## NbAl<sub>12</sub> (Im-3), v<sub>Al</sub><sup>×</sup> defect, 26 atoms/cell
optB88-vdW results
density of states N(E) averaged over approximately E<sub>F</sub> ± 0.4 eV: 0.483 states/eV per atom